DFT results

r2SCAN+rVV10 gives C₁₂H₈N₂O₆S (space group P2₁, monoclinic) a number of 2p electrons per nitrogen atom in filled states of 1.8, a N 2p-band center vs. VBM (occupied states) of -7.54 eV, a number of 3p electrons per sulfur atom in filled states of 1.7 and a S 3p-band center vs. VBM (occupied states) of -6.68 eV.
r2SCAN+rVV10 predicts that InCu₂KCl₆ (space group R-3, rhombohedral) has an average atomic basin volume of potassium from Bader analysis of 20.8 Å^3, an average atomic basin volume of copper from Bader analysis of 17.4 Å^3, an average atomic basin volume of indium from Bader analysis of 13.9 Å^3 and an average atomic basin volume of chlorine from Bader analysis of 31.0 Å^3.
r2SCAN+rVV10 shifted to the HSE06 gap gives K2Zn3Cl8 (space group C2/m) a long-wavelength refractive index of 1.67, an optical permittivity ε_opt of 2.80, an index of refraction at 589 nm of 1.69, a long-wavelength Δn of 0.057, an optical birefringence at 589 nm of 0.061 and an Abbe number (ν_d) of 44.
DFT (r2SCAN) predicts that Ti4Ga2AlGe5 (space group I-4m2) has an incompressibility of 118 GPa.
DFT (r2SCAN) gives InZrCu₂ (space group P6₃/mmc, hexagonal) an average atomic basin volume of copper from Bader analysis of 15.7 Å^3, an average atomic basin volume of zirconium from Bader analysis of 15.1 Å^3 and an average atomic basin volume of indium from Bader analysis of 20.3 Å^3.
r2SCAN+U gives MnCd₂Tl₃F₉ (space group P-3m1, trigonal) a V_zz(Cd) of -0.128 ×10²¹ V/m², a Cd quadrupolar asymmetry parameter η_Q of 0.10, a V_zz(Mn) of 0.145 ×10²¹ V/m², a Mn quadrupolar asymmetry parameter η_Q of 0.07, a Mn quadrupolar coupling magnitude of 1.16 MHz and a highest NQR transition frequency for Mn of 0.346 MHz.
r2SCAN+rVV10 shifted to the HSE06 gap gives ThPbTl₂S₄ (space group P2/m, monoclinic) a long-wavelength refractive index of 2.81, an optical permittivity ε_opt of 7.90, an index of refraction at 589 nm of 3.15, a long-wavelength Δn of 0.024, an optical birefringence at 589 nm of 0.101 and an optical absorption edge at 1 μm⁻¹ (direct transitions only) of 2.25 eV.
r2SCAN+rVV10 gives Eu₂SeAt₂ (space group R-3m, rhombohedral) a Eu magnetic moment of 6.88 Bohr magnetons, a Se magnetic moment of -0.07 Bohr magnetons and an At magnetic moment of -0.04 Bohr magnetons.